Computed values

r²SCAN run on underdense amorphous InGaZnO4 of density 5.53 g/cm³, Ga atom (bonded to 4 O; 2.93 Å from the defect) at interstitial H (charge +1; as a hydroxyl; nearest metals Ga at 2.3 Å, Zn at 2.6 Å, Zn at 2.7 Å, Ga at 2.9 Å and In at 3.1 Å) (remark: not checked against measurements; a learned potential made the glass; without the cell's charged background, about 0.2 eV higher per unit of positive charge; with the core hole its sign may differ) finished: initial-state Ga 1s core-level binding energy shift relative to the Ga average in the defect-free film = 0.11 eV, initial-state contribution to the Ga 1s binding energy shift, referenced to the same atom with no defect present = 0.04 eV